DFT results

[r2SCAN+rVV10 with PBEsol's Born charges and ε∞] perovskite PbTiO3, (111) film at -2% biaxial strain, space group P1, pseudocubic axes a ≤ b ≤ c, single domain at 0 K and fixed strain (remark: this method missed its lab check; functionals give different space groups; the cell is polar, so this may be a frozen ferroelectric's response; one mode may be slightly unstable; r2SCAN+rVV10 missed a lab check of how strain shifts anatase's soft mode): polarisation response to a 1 MV/cm field normal to the film, in the more polarisable sense = 9.20 μC/cm2, energy stored per unit volume at a through-thickness field of 1 MV/cm of the softer polarity = 5.23 J/cm³